With harmonic transition-state theory on RPBE//rev-vdW-DF2, we obtain for the surface reaction H2O2(ads) + Cl(ads) → OOH(ads) + HCl(ads) on Rh(111) bearing 6.0 preadsorbed Cl per nm² (slab area 1.01 × 10⁻¹⁴ cm² per cell) (remark: an adsorbed state may be short-lived; only an estimate, as no saddle converged) a log10 of the forward rate constant in site⁻¹ s⁻¹ at 200 °C and unit coverages of 0.7, a log10 of the forward rate constant in site⁻¹ s⁻¹ at 300 °C and unit coverages of 2.6, a log10 of the forward rate constant in site⁻¹ s⁻¹ at 400 °C and unit coverages of 3.9 and a log10 of the reverse rate constant in s⁻¹ at 300 °C, per site at unit coverages of 10.6. Calculations on the reaction CH3OH* → CH3O* + H* on Ru(10-15) precovered with 8.9 O per nm² (1.35 nm² cell) with harmonic transition-state theory on optB88-vdW//rev-vdW-DF2 (remark: the same calculation in rev-vdW-DF2 missed its lab check on clean surfaces' barriers; the layer rearranges into a higher form than its reference, and a lower one may exist; the search may have missed a lower arrangement of the layer) yield a log10(k_f/s⁻¹) at 200 °C of 0.4, a log10(k_f/s⁻¹) at 300 °C of 2.7, a log10(k_f/s⁻¹) at 400 °C of 4.3 and a log10 of the reverse rate constant in s⁻¹ at 300 °C, per site at unit coverages of 4.9. With harmonic transition-state theory on rev-vdW-DF2, we obtain for CF2C(OH)CHC(CF3)OH* → CF3C(O)CHC(CF2)OH* + H* on η2-CuAl(001) (Al/Cu-terminated, axis convention b < c < a) (remark: this method missed its lab check on barriers) a log10(k_f/s⁻¹) at 200 °C of 7.5, a log10(k_f/s⁻¹) at 300 °C of 8.5, a log10(k_f/s⁻¹) at 400 °C of 9.3, a log10 of the reverse rate constant in s⁻¹ at 300 °C, per site at unit coverages of 1.7 and a reactive sticking coefficient at 300 °C (log10) of 0.0. With harmonic transition-state theory on optB88-vdW//rev-vdW-DF2, we obtain for the reaction Al(EtCp)(CH3)2* → Al(EtCp)(CH3)* + CH3* on Al-terminated RuAl(100) (remark: the same calculation in rev-vdW-DF2 missed its lab check on barriers; an adsorbate's ring lies on the surface, and has nearly left its metal) a log10(k_f/s⁻¹) at 200 °C of 3.3, a log10(k_f/s⁻¹) at 300 °C of 5.1 and a log10(k_f/s⁻¹) at 400 °C of 6.4. Calculations on the reaction Co(acac)3* → Co(CH3C(O)CC(CH3)O)(acac)2* + H* on Co/Si-terminated CoSi2(110) (acac: acetylacetonate) with harmonic transition-state theory on rev-vdW-DF2 (remark: this method missed its lab check on barriers) yield a log10(k_f/s⁻¹) at 200 °C of 6.9, a log10(k_f/s⁻¹) at 300 °C of 8.0, a log10(k_f/s⁻¹) at 400 °C of 8.8, a log10 of the reverse rate constant in s⁻¹ at 300 °C, per site at unit coverages of -3.2 and a reactive sticking coefficient at 300 °C (log10) of 0.0. Calculations on the surface reaction in which adsorbed Ir(hfac) on Ir(100) yields Ir(CF3C(O)CC(CF3)O)* and H* (hfac: hexafluoroacetylacetonate) with harmonic transition-state theory on RPBE//rev-vdW-DF2 yield a log10(k_f/s⁻¹) at 200 °C of 7.1, a log10(k_f/s⁻¹) at 300 °C of 8.3, a log10(k_f/s⁻¹) at 400 °C of 9.2 and a log10 of the reverse rate constant in s⁻¹ at 300 °C, per site at unit coverages of 2.7. Calculations on the reaction Mo(CH2CHCH2)(CO)2* → Mo(CH2CHCH2)(CO)* + CO* on Mo(111) with harmonic transition-state theory on optB88-vdW//rev-vdW-DF2 (remark: the same calculation in rev-vdW-DF2 missed its lab check on barriers) yield a log10(k_f/s⁻¹) at 200 °C of 12.1, a log10(k_f/s⁻¹) at 300 °C of 12.3 and a log10(k_f/s⁻¹) at 400 °C of 12.4. With harmonic transition-state theory on rev-vdW-DF2, we obtain for the reaction Ni(CH3N(CH2)CH2CH2N(CH3)CH3)Cl2* → NiCl2* + CH3N(CH2)CH2CH2N(CH3)CH3* on Al-terminated Ni2Al3(10-11) (remark: this method missed its lab check on barriers) a log10(k_f/s⁻¹) at 200 °C of 7.2, a log10(k_f/s⁻¹) at 300 °C of 8.3, a log10(k_f/s⁻¹) at 400 °C of 9.0 and a log10 of the reverse rate constant in s⁻¹ at 300 °C, per site at unit coverages of 4.1.